Calculated properties

## GaHCl2 (C2/c, #15)
r2SCAN+D4 results
formation energy: -0.91 eV/atom

## BaZn2P2 (I4/mmm)
r2SCAN+rVV10 results
formation energy: -0.82 eV/atom

## OsNbB2 (Amm2, #38)
r2SCAN results
formation energy: -0.38 eV/atom

## Rh2BaP2 (I4/mmm, #139)
optB86b-vdW results
formation energy: -1.00 eV/atom

## IrNbAs (Pnma, #62)
PBE results
formation energy: -0.41 eV/atom

## AuCs2 (Pnma, #62)
PBE results
formation energy: -0.20 eV/atom

## BeNaP (P63/mmc, #194)
r2SCAN+rVV10 results
formation energy: -0.58 eV/atom

## NbPtGe (Pnma)
r2SCAN results
formation energy: -0.58 eV/atom

## rhombohedral KAsF6 (R-3)
r2SCAN results
formation energy: -2.60 eV/atom

## Rb2MgGeS4 (C2)
r2SCAN+rVV10 results
formation energy: -1.23 eV/atom

## Ti2PbC (P63/mmc)
r2SCAN results
formation energy: -0.68 eV/atom

## AgCsP2O6 (C2, #5)
r2SCAN results
formation energy: -2.06 eV/atom

## Sb2Br9 (P-3m1, #164)
r2SCAN+rVV10 results
formation energy: -0.36 eV/atom

## TaIn3Te4 (I-43m, #217)
rev-vdW-DF2 results
formation energy: -0.17 eV/atom

## Ta2O5 (tantalum(V) oxide) (I-4, #82)
HSE06 results
formation energy: -2.94 eV/atom
measured: Ta2O5 (phase not stated): formation enthalpy = -2090.9 kJ/mol (298 K)

## ZrScSi4 (Amm2, #38)
r2SCAN results
formation energy: -0.60 eV/atom